Crystal; Case; Method; Remark; Result
perovskite CaTiO3 with 6 Hf for Ti in 8 formula units; one quasi-random cell, stress-free, space group P1; r2SCAN+rVV10; not checked against measurements; "average Ca bond length 2.445 Å; min. Ca bond length 2.294 Å; effective number of nearest neighbors around Ca 6.7; greatest distance of any Ca atom from its ideal site 0.34 Å; average Hf bond length 2.072 Å; min. Hf bond length 2.053 Å"
perovskite compound CaTiO3; SG Pnma, stress = 0; r2SCAN+rVV10; not checked against measurements; "average Ca bond length 2.462 Å; min. Ca bond length 2.330 Å; effective number of nearest neighbors around Ca 7.7; greatest distance of any Ca atom from its ideal site 0.23 Å; average Ti bond length 1.953 Å; min. Ti bond length 1.948 Å"
layered perovskite Sr2TiO4 (Ruddlesden-Popper type) with Ca occupying 2 of the Sr sites in every 4 formula units; lowest-energy configuration in the search, zero-stress geometry, symmetry Cm; r2SCAN+rVV10; "not checked against measurements; its symmetry isn't settled"; "average Ca bond length 2.505 Å; min. Ca bond length 2.340 Å; effective number of nearest neighbors around Ca 7.2; greatest distance of any Ca atom from its ideal site 0.15 Å; average Sr bond length 2.644 Å; min. Sr bond length 2.369 Å"
perovskite cell of 8 CaTiO3 units with 6 of its titanium atoms replaced by tin; SG P21, 1 SQS cell, unstressed; r2SCAN+rVV10; not checked against measurements; "average Ca bond length 2.436 Å; min. Ca bond length 2.292 Å; effective number of nearest neighbors around Ca 6.8; greatest distance of any Ca atom from its ideal site 0.36 Å; average Sn bond length 2.055 Å; min. Sn bond length 2.040 Å"
TiO2:Ca,Ta (rutile, 1 Ca_Ti + 2 Ta_Ti in 16 f.u.); lowest-energy configuration found, zero stress, space group P1; r2SCAN+rVV10; "not checked against measurements; the rutile cell can't hold a distortion that may lower it"; "average Ca bond length 2.208 Å; min. Ca bond length 2.188 Å; effective number of nearest neighbors around Ca 6; greatest distance of any Ca atom from its ideal site 0.02 Å; average Ti bond length 1.954 Å; min. Ti bond length 1.835 Å"
hexagonal CaGeO3 with 4H stacking; SG P31c, σ_ij = 0; r2SCAN+rVV10; "not checked against measurements; the 4H hexagonal cell's phonons weren't tested"; "average Ca bond length 2.399 Å; effective number of nearest neighbors around Ca 6.4; average Ge bond length 1.902 Å; effective number of nearest neighbors around Ge 6"
perovskite cell of 8 CaTiO3 units with 2 of its titanium atoms replaced by zirconium; SG P21, 1 SQS cell, unstressed; r2SCAN+rVV10; "not checked against measurements; functionals give different space groups"; "average Ca bond length 2.453 Å; min. Ca bond length 2.287 Å; effective number of nearest neighbors around Ca 7.2; greatest distance of any Ca atom from its ideal site 0.32 Å; average Zr bond length 2.069 Å; min. Zr bond length 2.045 Å"
Ca4Sn3O10 in the Ruddlesden-Popper structure; SG P21/c, σ_ij = 0; r2SCAN+rVV10; "not checked against measurements; the Ruddlesden-Popper cell can't hold tilts that may lower it"; "average Ca bond length 2.396 Å; min. Ca bond length 2.245 Å; effective number of nearest neighbors around Ca 6; greatest distance of any Ca atom from its ideal site 0.35 Å; average Sn bond length 2.063 Å; min. Sn bond length 2.039 Å"